Calculated properties

Calculations on CsKTl2Pb2 (P4mm) with a learned potential, Reuss's bound at 300 K, on a structure that the potential relaxed and DFT didn't yield a Reuss bulk modulus at 300 K by a learned potential of 14.6 GPa. Calculations on CdAs (Pbca) with r2SCAN+rVV10 yield a hole mass in the heaviest direction of 0.67 mₑ, a holes' distance to the next band at their edge of 0.22 eV, an electrons' least distance to the next band, among the states near their edge of 0.46 eV, a holes' least distance to the next band, among the states near their edge of 0.00 eV, a mean mass of the heavier carrier of 0.35 mₑ and a contrast between the electrons' and the holes' directions of 4.0. Calculations on CIPS (CuInP2S6) (Cc) with r2SCAN+rVV10 yield a hydrostatic piezoelectric coefficient of 8.2 pC/N, a largest piezoelectric shear coefficient of 11.4 pC/N and a largest coupling of a shear thickness vibration of 3.6 %. Calculations on elpasolite Cs2KLuF6 with r2SCAN yield a formation energy of -3.59 eV per atom. Calculations on monoclinic germanium arsenide with optB86b-vdW yield a magnetic moment of 0.00 μB per atom. With r2SCAN, we obtain for ZnMoO4·H2O (P-1) a volume of 11.7 Å³ per atom. Calculations on BaPbLaF7 (Imm2) with PBEsol, harmonic yield a lowest optical phonon at Γ (negative if imaginary) by PBEsol of -45 cm⁻¹, a highest phonon at Γ without the LO shift by PBEsol of 394 cm⁻¹, a lowest phonon among the waves that double the cell (negative if imaginary) by PBEsol of -68 cm⁻¹, a most imaginary phonon (negative, or 0 if there is none) by PBEsol of -68 cm⁻¹ and a top of the phonon spectrum by PBEsol of 423 cm⁻¹. Calculations on cubic antiperovskite Ba3SnN with r2SCAN yield a density of 5.34 g/cm³, an energy above competing phases of 68 meV/atom, a cohesive energy of 3.51 eV/atom and a states at Fermi level of 1.25 per eV per atom. With r2SCAN, we obtain for Ca2C (C2/m) a density of 1.72 g/cm³, a cohesive energy of 3.98 eV/atom and a states at Fermi level of 0.83 per eV per atom. With r2SCAN+rVV10, we obtain for CsLiZnS2 (I-4m2) a formation energy of -1.36 eV per atom. With r2SCAN, of the electrons alone, at long wavelengths, we obtain for lanthanum tantalum oxynitride (LaTaON2) (Cc) a refractive index of 2.971 and a birefringence of 0.385. With r2SCAN, we obtain for NaTl3Se4 (Cccm) an electronic permittivity of 10.01. With LDA, we obtain for CaRu2P2 (I4/mmm) a repulsion by spin fluctuations μₛ of 0.04. Calculations on CsLaAg2Hg2 (P-3m1) with r2SCAN yield a volume of 32.1 Å³ per atom. Calculations on TeCl6 (R-3) with r2SCAN+D4 yield a formation energy of -0.58 eV per atom. Calculations on Ac2Ge2O7 (Cmc2_1) with r2SCAN yield a magnetic moment of 0.00 μB per atom. With r2SCAN, we obtain for Li7Pt4SnSb3 (R3m) a share of sunlight that a flat surface absorbs of 29 %, a plasmonic quality −ε1/ε2 at 633 nm of 3.15, a reflectance at 633 nm of 83 %, a transmittance of daylight through a film 10 nm thick of 73 %, a contrast of the reflectance between polarisations at 633 nm of 1 points and a ratio of the second-greatest to the greatest of the three principal plasma energies of 0.99. Calculations on Nb3Re (Fm-3m) with PBEsol yield a volume of 16.5 Å³ per atom. With r2SCAN, of the electrons alone, at long wavelengths, we obtain for LiPt2S3 (P63mc) a birefringence of 1.142 and a refractive index of 3.240. Calculations on HfTaPb5Te (P4/nmm) with r2SCAN+rVV10, from the Fermi surface yield a mean plasma frequency of 4.81 eV. With r2SCAN+rVV10, we obtain for Pb2PoSe (Fd-3m) a formation energy of -0.48 eV per atom. With r2SCAN, we obtain for Ti3Fe4Ru2Si3 (I4/mmm) a formation energy of -0.65 eV per atom. Calculations on NaCu2Si (R-3m) with PBE yield a formation energy of -0.05 eV per atom. Calculations on Sn2O3 (Pmn21) with LDA yield a density of 6.49 g/cm³.